Calculations on the O interstitial near the SiO₂/Si(001) interface (model 2) (1.5 Å into the Si from interface 1, bonded to 2 Si at charge 0) with r²SCAN (remark: one site in one model; shallow levels aren't counted) yield a stable defect charge state q from VBM to CBM of Si of 0.00 e.